compound; space group; theory; result
NbCl4; C2/m; r²SCAN+rVV10; elastic constant C46 1.1 GPa
Sr3Pt5Al6; Pmmn; r2SCAN; "average partial charge on strontium by Bader partitioning 1.39 e; average partial charge on platinum by Bader partitioning -2.86 e; average partial charge on aluminum by Bader partitioning 1.69 e"
Cs2CuCl4; Pnma; r²SCAN+U+rVV10; ΔHf -1.67 eV per atom
Ba2In2Sn; C2/m; r2SCAN; "imaginary dielectric function ε2 (interband only) at 0.5 eV 18; imaginary dielectric function ε2 (interband only) at 0.75 eV 16; imaginary dielectric function ε2 (interband only) at 1 eV 24; imaginary dielectric function ε2 (interband only) at 1.25 eV 17; imaginary dielectric function ε2 (interband only) at 1.5 eV 17; imaginary dielectric function ε2 (interband only) at 2 eV 14"
Na3AlBi2; Ibam; r²SCAN+rVV10; "nearest-neighbour Al–Bi distance 2.82 angstrom; nearest-neighbour Na–Bi distance 3.13 angstrom"
Ag4Zn; R-3m; r2SCAN; product of resistivity and electron mean free path along the least favourable axis 10.1 ×10⁻¹⁶ Ω m²
Tl3NpBr2F6; P-3m1; r²SCAN shifted to the HSE06 gap; "calculated absorption edge offset above Eg 0.31 eV; energy at which direct absorption first reaches 10 per micrometre 4.37 eV; α at 589 nm (direct transitions only) 2.8 per μm; photovoltaic efficiency limit of a 0.5 μm film from direct optical transitions 18.0 %"
Rb8AuI4Br3; R-3m; r²SCAN+rVV10; "mean Bader atomic volume of rubidium 30.2 Å^3; mean Bader atomic volume of gold 54.0 Å^3; mean Bader atomic volume of iodine 62.8 Å^3; mean Bader atomic volume of bromine 50.2 Å^3"